Crystal  Theory  Remark  Result
single Ni adatom on a free-standing 2H WSe2 monolayer with 2% in-plane biaxial compression  HSE  -  most stable charge state for EF at midgap 0.00 e; highest thermodynamically stable charge state 1 e; smallest stable q (signed) 0.00 e
intralayer H interstitial in free-standing monolayer 1T-HfSe2  dielectric-dependent range-separated hybrid r²SCAN  -  most stable charge state for EF at midgap -1 e; highest thermodynamically stable charge state 0.00 e; smallest stable q (signed) -1 e
substitutional Zr on the S site in freestanding 2H-WS2 monolayer  dielectric-dependent range-separated hybrid r²SCAN  -  most stable charge state for EF at midgap 0.00 e; highest thermodynamically stable charge state 1 e; smallest stable q (signed) 0.00 e
Ni substituting for S in free-standing monolayer 1T-SnS2  HSE  a further charge may be stable; a charge is only barely stable  most stable charge state for EF at midgap 1 e; highest thermodynamically stable charge state 2 e; smallest stable q (signed) -1 e
interstitial W inside the layer in free-standing monolayer 2H-MoS2  dielectric-dependent range-separated hybrid r²SCAN  a charge is only barely stable  most stable charge state for EF at midgap 0.00 e; highest thermodynamically stable charge state 1 e; smallest stable q (signed) -1 e
free-standing 1T-PtSe2 monolayer with Ni replacing Pt beside a V_Se  r²SCAN+rVV10  -  most stable charge state for EF at midgap 0.00 e